Simulation summary

Task: estimate the DFT-PBEsol result for SiGe (P$\bar{6}$m2).
Answer: relative energy vs. the sphalerite-type polymorph 7.61 meV per atom

Task: estimate the SCAN result for zinc telluride (P6$_{4}$22) (remark: doubtful: it includes the strain energy of another functional's geometry).
Answer: relative energy vs. the sphalerite-type polymorph 154.5 meV per atom

Task: estimate the DFT-PBEsol result for wurtzite cadmium(II) oxide.
Answer: relative energy vs. the sphalerite-type polymorph -11.77 meV per atom